Pt_2 on TiN(111) whose next N layer is fully replaced by O, unreacted with the surface by RPBE (remark: the same calculation in r2SCAN+rVV10 missed its lab check; rests on an intact structure that is metastable against reacting with the surface; the heaped form may be barely stable, or a saddle; an idealized termination) -> energy of the heaped or upright form less the flat-lying form -0.39 eV